DFT results

TASK on r2SCAN geometries gives N-doped 4H-SiC (P6₃mc, 1.0×10²¹ cm⁻³, 2.08% of Si sites substituted) (periodic array of neutral dopants, site beside 4 C (hexagonal), at the undoped r2SCAN lattice, site symmetry 3m, no spin-orbit coupling) (remark: not checked against measurements; another form is close in energy, and other methods may prefer it) a N character of the CBM of 2.1 % and a conduction band edge spin splitting (minority minus majority) of 0.013 eV.